Relaxed structures from a DFT study of interstitial Zn at the As core of the Frank partial of vacancy type in GaAs (F-43m)

They can include metastable forms and reference structures, such as a clean host or a free molecule. Learned potentials proposed many of the starting structures, and made any amorphous part.

The defect in the dipole's cell (As308Ga308Zn), relaxed in r2SCAN:
617
Lattice="21.3215 -21.2769 -1.8854 20.0624 21.2769 1.9412 0 0 16.0337" pbc="T T T"
Ga 10.26 -3.661 -0.057
As 23.987 -11.884 0.046
As 30.844 -11.144 0.018
Ga 26.307 -11.049 0.029
As 26.301 -8.589 0.035
Ga 28.539 -7.598 0.013
As 33.067 -7.398 0.046
Ga 7.859 -6.671 0.036
As 28.508 -5.192 0.025
Ga 24.008 -4.548 0.042
As 7.893 -4.21 0.019
Ga 30.55 -3.865 0.04
Ga 3.348 -2.983 0.021
As 24.095 -2.114 0.039
Ga 29.53 -1.689 0.037
Ga 26.354 -1.222 0.024
As 3.486 -0.498 0.028
As 37.71 -0.347 0.045
As 19.113 -18.342 0.085
Ga 21.503 -17.584 0.084
As 21.604 -15.121 0.066
Ga 23.968 -14.349 0.053
Ga 16.956 -14.107 0.072
As 17.011 -11.643 0.064
Ga 19.356 -10.954 0.06
Ga 12.435 -10.419 0.071
As 19.384 -8.503 0.057
As 12.448 -7.967 0.08
Ga 21.706 -7.76 0.051
Ga 14.814 -7.398 0.052
Ga 35.28 -6.229 0.061
As 21.707 -5.314 0.05
As 14.839 -4.965 0.053
Ga 17.184 -4.332 0.06
As 35.28 -3.711 0.055
Ga 37.641 -2.84 0.056
As 17.231 -1.911 0.082
Ga 19.547 -1.174 0.066
Ga 12.642 -0.702 0.096
Ga 10.722 4.943 0.574
As 12.603 1.611 0.918
As 7.464 6.143 1.916
Ga 9.514 7.688 1.87
Ga 11.693 11.401 1.937
Ga 27.517 -14.322 2.014
As 27.499 -11.803 2.036
Ga 29.676 -10.563 2.047
As 29.755 -8.108 2.049
Ga 25.159 -7.772 2.042
As 8.958 -7.593 2.048
As 25.152 -5.32 2.043
As 11.317 -4.508 2.049
Ga 27.406 -4.378 2.031
As 4.476 -3.879 2.028
Ga 6.86 -3.254 2.049
As 27.718 -1.947 2.033
Ga 22.987 -1.253 2.048
As 34.066 -0.295 2.041
Ga 4.788 0.283 2.017
Ga 38.953 0.457 2.047
Ga 31.87 0.996 2.03
As 22.978 1.174 2.043
Ga 25.285 1.951 2.033
As 4.979 2.787 1.994
Ga 7.423 3.502 1.961
As 32.158 3.475 2.02
Ga 34.544 4.03 2.021
As 25.295 4.356 2.025
As 18.521 4.525 2.042
Ga 27.642 4.918 2.02
Ga 20.814 5.297 2.026
As 34.66 6.513 2.009
As 27.727 7.349 2.005
As 14.125 7.743 1.986
As 20.846 7.736 2.001
Ga 30.106 7.85 2.005
Ga 23.161 8.468 2.001
Ga 16.374 8.624 1.995
As 30.129 10.304 1.995
As 23.186 10.909 1.985
As 16.326 11.063 1.966
Ga 25.527 11.581 1.987
Ga 18.63 11.879 1.974
As 25.556 14.024 1.973
As 18.642 14.333 1.959
Ga 20.98 15.099 1.966
As 21.04 17.558 1.954
As 22.688 -18.411 2.093
Ga 17.944 -17.491 2.088
As 25.156 -15.158 2.055
As 18.076 -15.014 2.075
Ga 20.44 -14.281 2.071
As 20.492 -11.818 2.063
As 13.554 -11.347 2.065
Ga 22.829 -11.052 2.052
Ga 15.906 -10.727 2.066
As 22.849 -8.593 2.051
As 15.927 -8.278 2.064
Ga 18.273 -7.628 2.061
Ga 11.307 -6.989 2.054
Ga 31.89 -6.741 2.057
As 18.293 -5.19 2.063
Ga 20.606 -4.458 2.056
As 31.881 -4.237 2.05
Ga 13.725 -4.141 2.069
Ga 34.054 -2.913 2.053
As 20.681 -2.021 2.057
As 13.694 -1.745 2.08
Ga 16.067 -1.076 2.069
As 7.101 -0.771 2.062
As 16.214 1.322 2.055
Ga 18.493 2.094 2.053
Ga 14.031 5.355 2.233
As 11.633 5.04 2.842
As 12.704 1.548 3.405
As 10.875 7.137 3.813
As 17.506 17.612 3.95
As 19.968 20.876 3.941
Ga 26.293 -11.054 4.044
As 26.291 -8.588 4.049
As 12.452 -7.955 4.035
Ga 28.508 -7.558 4.048
As 28.489 -5.163 4.05
Ga 3.346 -2.976 4.024
Ga 29.525 -1.684 4.022
Ga 19.551 -1.17 4.05
Ga 26.355 -1.226 4.047
As 3.485 -0.491 3.998
As 37.709 -0.347 4.05
Ga 1.156 0.393 3.991
As 30.529 0.506 4.039
Ga 35.36 0.522 4.036
As 26.387 1.153 4.047
Ga 21.846 2.014 4.045
Ga 15.041 2.133 4.005
As 8.569 2.588 4.023
As 35.622 3.05 4.029
Ga 3.763 3.639 3.976
As 28.734 4.114 4.044
As 21.906 4.448 4.039
Ga 31.122 4.473 4.037
Ga 24.214 5.186 4.044
As 31.216 6.928 4.015
Ga 33.581 7.472 4.016
As 24.273 7.613 4.005
As 17.463 7.79 4.011
Ga 26.613 8.262 3.989
Ga 12.961 8.423 3.977
Ga 19.754 8.587 4.012
As 26.644 10.693 3.986
As 12.913 10.825 3.954
As 19.756 11.034 3.985
Ga 29.019 11.228 3.996
Ga 15.163 11.827 3.971
Ga 22.079 11.784 3.988
As 22.112 14.236 3.973
As 15.159 14.292 3.955
Ga 24.463 14.933 3.98
Ga 17.479 15.148 3.962
Ga 19.874 18.401 3.954
As 19.112 -18.343 4.096
Ga 21.501 -17.585 4.096
As 21.602 -15.122 4.077
Ga 23.964 -14.35 4.065
Ga 16.955 -14.112 4.077
As 23.977 -11.884 4.06
As 17.011 -11.648 4.068
Ga 19.357 -10.955 4.067
Ga 12.442 -10.408 4.054
As 19.385 -8.504 4.065
Ga 21.709 -7.761 4.057
Ga 14.818 -7.393 4.076
As 33.069 -7.419 4.064
Ga 7.863 -6.675 4.06
Ga 35.278 -6.237 4.07
As 21.71 -5.315 4.059
As 14.842 -4.96 4.083
Ga 24.011 -4.551 4.051
Ga 17.186 -4.329 4.066
As 7.901 -4.211 4.066
Ga 30.544 -3.859 4.053
As 35.278 -3.716 4.056
Ga 37.639 -2.841 4.065
As 24.095 -2.116 4.055
As 17.237 -1.907 4.053
Ga 12.681 -0.777 4.115
Ga 8.252 0.075 4.127
As 19.544 1.261 4.078
As 15.22 4.52 4.134
Ga 17.473 5.356 4.07
Ga 10.267 -3.678 4.155
Ga 11.003 3.177 4.282
As 10.342 -1.258 4.795
Ga 28.604 1.826 4.801
As 7.38 6.156 5.91
Ga 9.547 7.435 5.877
As 9.585 9.962 5.873
As 27.501 -11.803 6.046
Ga 29.709 -10.621 5.995
As 29.769 -8.149 6.028
As 4.468 -3.865 6.033
As 34.124 -0.325 6.048
Ga 4.668 0.328 6.015
Ga 31.928 0.875 6.039
As 22.929 1.165 6.049
Ga 25.208 1.912 6.04
As 4.96 2.813 5.983
As 32.155 3.411 6.028
Ga 7.386 3.595 5.997
Ga 34.528 4.02 6.031
As 25.335 4.339 6.031
Ga 27.667 5.054 6.026
As 34.659 6.505 6.022
As 27.714 7.449 6.013
As 14.029 7.557 5.971
As 20.869 7.73 6.012
Ga 30.11 7.87 6.013
Ga 16.281 8.536 6.005
Ga 23.178 8.474 6.011
As 30.138 10.32 6.003
As 23.193 10.913 5.994
As 16.297 10.999 5.976
Ga 11.685 11.371 5.958
Ga 25.537 11.567 5.997
Ga 18.604 11.85 5.985
As 25.563 14.017 5.987
As 18.631 14.312 5.969
Ga 20.972 15.091 5.974
As 21.037 17.553 5.96
As 22.693 -18.411 6.103
Ga 17.939 -17.489 6.095
As 25.152 -15.155 6.074
As 18.074 -15.012 6.084
Ga 20.438 -14.279 6.08
Ga 27.509 -14.315 6.055
As 20.489 -11.816 6.073
As 13.545 -11.327 6.071
Ga 22.825 -11.049 6.066
Ga 15.906 -10.742 6.073
As 22.845 -8.59 6.064
As 15.931 -8.299 6.069
Ga 25.155 -7.771 6.056
As 8.98 -7.602 6.058
Ga 18.271 -7.631 6.069
Ga 11.362 -7.113 6.067
Ga 31.885 -6.742 6.059
As 25.149 -5.317 6.057
As 18.287 -5.194 6.071
As 11.41 -4.686 6.069
Ga 20.601 -4.463 6.063
Ga 27.398 -4.362 6.056
As 31.88 -4.235 6.058
Ga 13.744 -4.031 6.078
Ga 6.835 -3.189 6.053
Ga 34.068 -2.931 6.06
As 20.65 -2.028 6.065
As 27.732 -1.936 6.053
As 13.857 -1.588 6.098
Ga 22.961 -1.262 6.056
Ga 16.202 -1.036 6.077
As 6.924 -0.655 6.065
Ga 38.958 0.455 6.056
As 16.054 1.368 6.108
Ga 18.386 2.108 6.072
As 18.528 4.533 6.092
Ga 13.907 5.105 6.09
Ga 20.823 5.289 6.057
As 12.123 3.454 6.399
As 10.378 -1.216 7.321
Ga 28.603 1.827 7.274
Ga 8.334 0.191 7.942
As 10.719 6.9 7.881
As 19.988 20.878 7.95
Ga 28.53 -7.59 8.042
As 7.913 -4.197 8.034
Ga 10.274 -3.642 7.969
Ga 3.353 -2.968 8.037
Ga 26.347 -1.218 8.043
As 3.494 -0.482 8.042
Ga 1.16 0.394 8.024
As 30.528 0.506 8.038
As 26.386 1.16 8.036
As 8.594 2.813 8.02
As 35.62 3.047 8.035
Ga 3.772 3.643 7.988
As 28.732 4.12 8.014
Ga 31.123 4.473 8.017
Ga 24.227 5.185 8.024
As 31.217 6.928 8.015
Ga 33.578 7.486 8.02
As 24.276 7.613 8.02
As 17.463 7.784 8.003
Ga 12.848 8.233 7.958
Ga 26.615 8.26 8.036
Ga 19.755 8.583 8.005
As 12.883 10.693 7.951
As 26.644 10.691 8.012
As 19.757 11.031 7.989
Ga 29.017 11.224 8.008
Ga 15.121 11.775 7.969
Ga 22.081 11.786 7.994
As 22.114 14.24 7.98
As 15.145 14.259 7.96
Ga 24.464 14.943 7.983
Ga 17.467 15.133 7.968
As 17.502 17.604 7.957
Ga 19.875 18.4 7.962
As 19.106 -18.343 8.1
Ga 21.492 -17.582 8.097
As 21.6 -15.12 8.086
Ga 23.962 -14.344 8.08
Ga 16.958 -14.107 8.089
As 23.981 -11.881 8.069
As 17.011 -11.643 8.082
Ga 26.301 -11.052 8.058
Ga 19.356 -10.953 8.078
Ga 12.437 -10.419 8.088
As 26.296 -8.589 8.058
As 19.383 -8.502 8.076
As 12.452 -7.965 8.096
Ga 21.705 -7.759 8.069
Ga 14.819 -7.403 8.065
As 33.069 -7.43 8.059
Ga 7.867 -6.665 8.051
Ga 35.275 -6.246 8.075
As 21.704 -5.312 8.069
As 28.501 -5.185 8.05
As 14.847 -4.972 8.061
Ga 24.004 -4.548 8.06
Ga 17.187 -4.327 8.078
Ga 30.544 -3.86 8.063
As 35.277 -3.723 8.07
Ga 37.636 -2.846 8.072
As 24.089 -2.113 8.059
As 17.233 -1.906 8.104
Ga 29.525 -1.684 8.057
Ga 19.548 -1.174 8.084
Ga 12.713 -0.645 8.065
As 37.705 -0.351 8.06
Ga 35.358 0.52 8.059
As 19.554 1.256 8.054
Ga 21.853 2.011 8.059
Ga 10.725 4.389 8.146
As 21.925 4.444 8.056
As 15.116 4.521 8.129
Ga 17.39 5.352 8.091
Ga 14.965 2.11 8.209
As 12.613 1.681 8.78
Ga 9.489 7.578 9.845
As 9.542 10.043 9.912
Ga 11.688 11.359 9.942
Ga 29.694 -10.6 10.043
As 4.501 -3.854 10.038
Ga 6.889 -3.195 10.032
As 7.167 -0.682 10.011
Ga 4.809 0.299 10.02
Ga 31.87 0.996 10.046
As 4.961 2.801 10.005
As 32.159 3.475 10.037
Ga 7.366 3.585 10.003
Ga 34.544 4.03 10.037
As 25.297 4.356 10.049
Ga 27.644 4.917 10.041
As 7.382 6.17 9.958
As 34.662 6.513 10.025
As 27.729 7.348 10.024
As 14.101 7.67 9.96
As 20.853 7.738 10.02
Ga 30.109 7.847 10.023
Ga 23.166 8.472 10.019
Ga 16.347 8.594 9.995
As 30.133 10.3 10.011
As 23.192 10.914 10.002
As 16.314 11.036 9.977
Ga 25.532 11.589 10.004
Ga 18.62 11.868 9.988
As 25.564 14.035 9.99
As 18.64 14.324 9.975
Ga 20.98 15.1 9.982
As 21.043 17.559 9.97
As 22.672 -18.414 10.103
Ga 17.943 -17.491 10.106
As 25.148 -15.161 10.086
As 18.076 -15.014 10.094
Ga 20.439 -14.282 10.092
Ga 27.506 -14.319 10.075
As 20.489 -11.818 10.082
As 27.497 -11.805 10.067
As 13.555 -11.348 10.081
Ga 22.826 -11.051 10.075
Ga 15.907 -10.724 10.085
As 22.845 -8.592 10.072
As 15.926 -8.274 10.083
As 29.762 -8.137 10.056
Ga 25.154 -7.77 10.062
As 8.965 -7.598 10.057
Ga 18.271 -7.624 10.08
Ga 11.311 -6.985 10.069
Ga 31.891 -6.756 10.063
As 25.147 -5.318 10.062
As 18.289 -5.186 10.084
As 11.324 -4.503 10.069
Ga 20.603 -4.456 10.076
Ga 27.399 -4.37 10.051
As 31.884 -4.249 10.062
Ga 13.734 -4.138 10.069
Ga 34.054 -2.919 10.066
As 20.674 -2.019 10.081
As 27.712 -1.941 10.053
As 13.698 -1.747 10.07
Ga 22.981 -1.252 10.068
Ga 16.065 -1.064 10.094
As 34.064 -0.297 10.056
Ga 38.947 0.456 10.059
As 22.976 1.175 10.065
As 16.234 1.331 10.116
Ga 25.283 1.951 10.053
Ga 18.504 2.092 10.079
As 18.528 4.523 10.076
Ga 20.818 5.299 10.054
Ga 14.009 5.273 10.154
As 11.581 4.748 10.512
As 12.73 1.45 11.272
As 10.879 6.877 11.709
Ga 12.912 8.305 11.943
As 12.898 10.737 11.95
Ga 28.512 -7.565 12.049
As 7.901 -4.221 12.046
Ga 3.342 -2.982 12.031
Ga 29.527 -1.687 12.032
As 3.474 -0.498 11.987
Ga 1.149 0.39 11.994
Ga 14.967 2.142 12.036
As 8.544 2.56 12.003
As 35.621 3.049 12.046
Ga 3.737 3.637 11.99
As 31.218 6.927 12.033
Ga 33.582 7.471 12.032
As 24.273 7.613 12.024
As 17.447 7.783 12.015
Ga 26.613 8.261 12.006
Ga 19.742 8.584 12.022
As 26.645 10.692 12.001
As 19.754 11.033 11.998
Ga 29.022 11.224 12.009
Ga 15.14 11.788 11.979
Ga 22.08 11.789 12.002
As 22.121 14.245 11.988
As 15.151 14.263 11.966
Ga 24.475 14.951 11.995
Ga 17.469 15.134 11.975
As 17.5 17.602 11.963
Ga 19.868 18.396 11.967
As 19.96 20.872 11.95
As 19.112 -18.344 12.113
Ga 21.501 -17.588 12.115
As 21.602 -15.124 12.099
Ga 23.966 -14.354 12.094
Ga 16.954 -14.111 12.095
As 23.978 -11.886 12.081
As 17.009 -11.646 12.087
Ga 26.294 -11.051 12.066
Ga 19.355 -10.954 12.086
Ga 12.442 -10.409 12.069
As 26.291 -8.587 12.067
As 19.383 -8.504 12.083
As 12.452 -7.957 12.05
Ga 21.706 -7.76 12.077
Ga 14.815 -7.384 12.094
As 33.074 -7.436 12.064
Ga 7.862 -6.682 12.058
Ga 35.279 -6.243 12.077
As 21.707 -5.314 12.077
As 28.492 -5.169 12.058
As 14.835 -4.948 12.101
Ga 24.008 -4.549 12.069
Ga 17.18 -4.323 12.089
Ga 30.546 -3.862 12.062
As 35.279 -3.72 12.068
Ga 37.639 -2.842 12.078
As 24.092 -2.115 12.073
As 17.223 -1.901 12.084
Ga 19.54 -1.167 12.075
Ga 26.353 -1.225 12.067
Ga 12.686 -0.803 12.123
As 37.708 -0.348 12.065
Ga 8.238 0.056 12.139
As 30.531 0.503 12.055
Ga 35.359 0.521 12.051
As 26.388 1.153 12.066
As 19.544 1.264 12.11
Ga 21.845 2.014 12.071
Ga 11.019 3.024 12.116
As 28.737 4.112 12.062
As 21.901 4.448 12.067
Ga 31.125 4.472 12.055
Ga 24.21 5.185 12.068
Ga 17.406 5.347 12.072
Ga 10.264 -3.676 12.175
As 15.131 4.539 12.152
As 10.335 -1.261 12.824
Ga 28.606 1.824 12.818
Ga 9.596 7.327 13.832
As 7.407 6.083 13.944
As 9.608 9.899 13.854
Ga 11.689 11.347 13.946
Ga 29.722 -10.638 13.973
As 29.775 -8.16 14.024
As 4.433 -3.904 14.044
Ga 6.798 -3.276 14.033
As 6.839 -0.784 13.989
Ga 4.632 0.295 14.016
As 4.929 2.782 13.978
As 32.157 3.41 14.047
Ga 7.357 3.497 13.981
Ga 34.53 4.02 14.049
As 25.337 4.338 14.05
Ga 27.669 5.053 14.043
As 34.658 6.505 14.039
As 27.714 7.448 14.03
As 14.016 7.581 13.982
As 20.854 7.728 14.025
Ga 30.111 7.87 14.03
Ga 16.275 8.54 14.009
Ga 23.167 8.469 14.025
As 30.137 10.32 14.02
As 23.187 10.909 14.008
As 16.295 11.003 13.989
Ga 25.533 11.563 14.011
Ga 18.603 11.85 13.997
As 25.56 14.013 14
As 18.63 14.312 13.983
Ga 20.97 15.089 13.986
As 21.034 17.55 13.972
As 22.7 -18.414 14.121
Ga 17.942 -17.49 14.114
As 25.177 -15.167 14.092
As 18.073 -15.013 14.102
Ga 20.436 -14.281 14.098
Ga 27.548 -14.334 14.071
As 20.489 -11.817 14.09
As 27.514 -11.817 14.056
As 13.543 -11.326 14.088
Ga 22.825 -11.049 14.083
Ga 15.904 -10.737 14.091
As 22.847 -8.59 14.08
As 15.927 -8.293 14.088
Ga 25.155 -7.767 14.071
As 8.972 -7.601 14.07
Ga 18.269 -7.631 14.087
Ga 11.358 -7.122 14.081
Ga 31.89 -6.75 14.06
As 25.151 -5.315 14.072
As 18.285 -5.195 14.088
As 11.404 -4.699 14.082
Ga 20.598 -4.463 14.082
Ga 27.403 -4.368 14.067
As 31.884 -4.241 14.066
Ga 13.734 -4.028 14.103
Ga 34.07 -2.933 14.073
As 20.648 -2.028 14.083
As 27.737 -1.941 14.065
As 13.828 -1.581 14.142
Ga 22.96 -1.263 14.074
Ga 16.177 -1.026 14.108
As 34.126 -0.327 14.064
Ga 38.96 0.454 14.071
Ga 31.931 0.874 14.056
As 22.932 1.164 14.071
As 16.017 1.38 14.129
Ga 25.211 1.911 14.06
Ga 18.36 2.109 14.094
As 12.272 3.236 14.109
As 18.476 4.537 14.103
Ga 13.809 5.131 14.133
Ga 20.785 5.286 14.071
Ga 28.607 1.826 15.291
As 10.308 -1.239 15.35
Zn 10.697 2.749 15.83
Ga 8.093 -0.046 15.946
As 10.83 7.208 15.909
Ga 1.16 0.391 16.042
As 8.345 2.4 15.966
Ga 3.784 3.628 16.006
As 28.734 4.119 16.031
Ga 31.124 4.474 16.034
Ga 24.219 5.184 16.035
As 31.216 6.93 16.033
Ga 33.577 7.487 16.037
As 24.269 7.612 16.033
As 17.442 7.786 16.02
Ga 12.971 8.394 15.989
Ga 19.74 8.575 16.019
As 26.639 10.688 16.027
As 12.915 10.804 15.97
As 19.746 11.023 16.005
Ga 29.012 11.225 16.023
Ga 15.157 11.829 15.986
Ga 22.069 11.772 16.009
As 22.097 14.223 15.995
As 15.159 14.296 15.976
Ga 24.444 14.914 15.998
Ga 17.48 15.151 15.983
As 17.509 17.616 15.972
Ga 19.881 18.405 15.977
As 19.992 20.88 15.963
As 30.531 0.503 16.055
Ga 35.36 0.52 16.077
As 26.391 1.156 16.053
As 19.547 1.257 16.065
Ga 21.848 2.011 16.073
As 35.622 3.047 16.053
As 21.913 4.444 16.061
Ga 17.337 5.353 16.109
Ga 26.61 8.258 16.05
Ga 14.92 2.167 16.21
As 15.025 4.57 16.18
